[r2SCAN meta-GGA] ordered CdSiAs₀.₅P₁.₅ (C2): a-axis lattice thermal conductivity at 300 K (r2SCAN, phonon BTE) = 9.88 W/m-K, phonon thermal conductivity along b at 300 K from r²SCAN Boltzmann transport calculations = 9.28 W/m-K, lattice thermal conductivity κL in the c direction at 300 K from the phonon BTE with the r2SCAN functional = 10.79 W/m-K, r2SCAN BTE mean free path Λ50 at 50% thermal conductivity accumulation at 300 K = 337.0 nm, isotope-pure κph at T = 300 K, averaged over directions (BTE, r2SCAN) = 10.07 W/m-K, four-phonon scattering rate of heat-carrying phonons normalized to their total rate at 300 K (Boltzmann equation, r2SCAN functional) = 10.2 %
[r2SCAN+rVV10] BaAu₂SnS₄ (I222): a-axis lattice thermal conductivity at 300 K (r2SCAN, phonon BTE) = 1.69 W/m-K, phonon thermal conductivity along b at 300 K from r²SCAN Boltzmann transport calculations = 0.65 W/m-K, lattice thermal conductivity κL in the c direction at 300 K from the phonon BTE with the r2SCAN functional = 1.29 W/m-K, r2SCAN BTE mean free path Λ50 at 50% thermal conductivity accumulation at 300 K = 14.0 nm, isotope-pure κph at T = 300 K, averaged over directions (BTE, r2SCAN) = 1.22 W/m-K, four-phonon scattering rate of heat-carrying phonons normalized to their total rate at 300 K (Boltzmann equation, r2SCAN functional) = 13.7 %
[r2SCAN+rVV10] AgGa2AsSe2 (I-4m2): a-axis lattice thermal conductivity at 300 K (r2SCAN, phonon BTE) = 2.23 W/m-K, phonon thermal conductivity along b at 300 K from r²SCAN Boltzmann transport calculations = 2.23 W/m-K, lattice thermal conductivity κL in the c direction at 300 K from the phonon BTE with the r2SCAN functional = 0.77 W/m-K, r2SCAN BTE mean free path Λ50 at 50% thermal conductivity accumulation at 300 K = 9.7 nm, isotope-pure κph at T = 300 K, averaged over directions (BTE, r2SCAN) = 1.76 W/m-K, four-phonon scattering rate of heat-carrying phonons normalized to their total rate at 300 K (Boltzmann equation, r2SCAN functional) = 26.0 %
[r2SCAN+rVV10] In₂Te₂S (Imm2): a-axis lattice thermal conductivity at 300 K (r2SCAN, phonon BTE) = 4.41 W/m-K, phonon thermal conductivity along b at 300 K from r²SCAN Boltzmann transport calculations = 2.65 W/m-K, lattice thermal conductivity κL in the c direction at 300 K from the phonon BTE with the r2SCAN functional = 1.72 W/m-K, r2SCAN BTE mean free path Λ50 at 50% thermal conductivity accumulation at 300 K = 32.5 nm, isotope-pure κph at T = 300 K, averaged over directions (BTE, r2SCAN) = 2.95 W/m-K, four-phonon scattering rate of heat-carrying phonons normalized to their total rate at 300 K (Boltzmann equation, r2SCAN functional) = 21.6 %
[r2SCAN meta-GGA] Gd₅Ru₂O₁₂ (C2/m) (remark: without scattering by spins): a-axis lattice thermal conductivity at 300 K (r2SCAN, phonon BTE) = 8.92 W/m-K, phonon thermal conductivity along b at 300 K from r²SCAN Boltzmann transport calculations = 11.47 W/m-K, lattice thermal conductivity κL in the c direction at 300 K from the phonon BTE with the r2SCAN functional = 8.09 W/m-K, isotope-pure κph at T = 300 K, averaged over directions (BTE, r2SCAN) = 9.67 W/m-K, lattice thermal conductivity along the most conductive direction at 300 K (BTE, r2SCAN) = 11.47 W/m-K
[r2SCAN meta-GGA] Ra₄OF₆ (P4₂/nmc): a-axis lattice thermal conductivity at 300 K (r2SCAN, phonon BTE) = 3.99 W/m-K, phonon thermal conductivity along b at 300 K from r²SCAN Boltzmann transport calculations = 3.99 W/m-K, lattice thermal conductivity κL in the c direction at 300 K from the phonon BTE with the r2SCAN functional = 3.44 W/m-K, r2SCAN BTE mean free path Λ50 at 50% thermal conductivity accumulation at 300 K = 56.0 nm, isotope-pure κph at T = 300 K, averaged over directions (BTE, r2SCAN) = 3.81 W/m-K, four-phonon scattering rate of heat-carrying phonons normalized to their total rate at 300 K (Boltzmann equation, r2SCAN functional) = 7.7 %
[r2SCAN meta-GGA] La₄O₄SeS₂ (Amm2): a-axis lattice thermal conductivity at 300 K (r2SCAN, phonon BTE) = 6.95 W/m-K, phonon thermal conductivity along b at 300 K from r²SCAN Boltzmann transport calculations = 8.03 W/m-K, lattice thermal conductivity κL in the c direction at 300 K from the phonon BTE with the r2SCAN functional = 3.87 W/m-K, r2SCAN BTE mean free path Λ50 at 50% thermal conductivity accumulation at 300 K = 35.0 nm, isotope-pure κph at T = 300 K, averaged over directions (BTE, r2SCAN) = 6.33 W/m-K, four-phonon scattering rate of heat-carrying phonons normalized to their total rate at 300 K (Boltzmann equation, r2SCAN functional) = 5.0 %
[r2SCAN meta-GGA] ordered AgGaSe₁.₅S₀.₅ (C2): a-axis lattice thermal conductivity at 300 K (r2SCAN, phonon BTE) = 0.60 W/m-K, phonon thermal conductivity along b at 300 K from r²SCAN Boltzmann transport calculations = 0.64 W/m-K, lattice thermal conductivity κL in the c direction at 300 K from the phonon BTE with the r2SCAN functional = 0.56 W/m-K, r2SCAN BTE mean free path Λ50 at 50% thermal conductivity accumulation at 300 K = 4.8 nm, isotope-pure κph at T = 300 K, averaged over directions (BTE, r2SCAN) = 0.59 W/m-K, four-phonon scattering rate of heat-carrying phonons normalized to their total rate at 300 K (Boltzmann equation, r2SCAN functional) = 34.8 %